DFT results

formula  symmetry  theory  elastic-constant Debye temperature TD [K]
GeSi4Sn3  Cmm2  PET-MAD-S 1.6 (machine-learned potential)  316.8
B3N2P  Imm2  PET-MAD-S 1.6 (machine-learned potential)  1394
AuLaYZn  P4mm  DFT-HSE06  212.9
CdPb3S3Se  R3m  DFT-PBEsol  208.5
AuPt2Zn  P4/mmm  DFT-HSE06  241.1
BeCdP4Sn2  I-4  DFT-PBEsol  344.9
RbScSe2  R-3m  vdW-DF  265.8
InSSc2  R-3m  DFT-PBEsol  372.7